Q: What does SevenNet-0+D3(BJ) (machine-learned potential) give for CdBeZn$_{2}$Se$_{2}$Te$_{2}$ (space group Cmm2)?
A: The heat of formation is -0.5 eV/atom.

Task: estimate the DFT-PBE result for AlGaAs$_{2}$ (space group Pm) (remark: doubtful: it includes the strain energy of another functional's geometry).
Answer: heat of formation -0.4 eV/atom

Q: What does DFT-PBE give for Sr$_{2}$TiSnO$_{6}$ (space group I4/m) (remark: doubtful: it includes the strain energy of another functional's geometry)?
A: The heat of formation is -2.7 eV/atom.

Q: What does DFT-PBE give for SnPbSi (space group P3m1)?
A: The heat of formation is 0.3 eV/atom.

Task: estimate the DFT-PBEsol result for VMoN$_{2}$ (space group Pmm2).
Answer: heat of formation -0.9 eV/atom

Task: estimate the optB88-vdW result for TaW7 (space group P2/m) (remark: doubtful: it includes the strain energy of another functional's geometry).
Answer: heat of formation 0.0 eV/atom

Q: What does DFT-PBEsol give for Zr5VC4 (space group P-3m1)?
A: The heat of formation is -0.6 eV/atom.

Q: What does DFT (LDA) give for InAg$_{7}$S$_{4}$ (space group C2/m)?
A: The heat of formation is 0.0 eV/atom.

Q: What does DFT-PBEsol give for TiNiP$_{2}$S$_{6}$ (space group C2) (remark: doubtful: it includes the strain energy of another functional's geometry)?
A: The heat of formation is -0.5 eV/atom.

Task: estimate the MS2 result for Cd$_{6}$ZnSeTe$_{6}$ (space group Cm) (remark: doubtful: it includes the strain energy of another functional's geometry).
Answer: heat of formation -0.4 eV/atom

Q: What does TPSS give for LiAg$_{2}$Al (space group Pm$\bar{3}$m) (remark: doubtful: it includes the strain energy of another functional's geometry)?
A: The heat of formation is -0.2 eV/atom.

Q: What does DFT-PBEsol give for Ni$_{2}$B (dinickel boride) (space group I4/mcm)?
A: The heat of formation is -0.4 eV/atom.
In the lab, it shows a formation enthalpy of -63.8 kJ/mol (tetragonal, 298 K).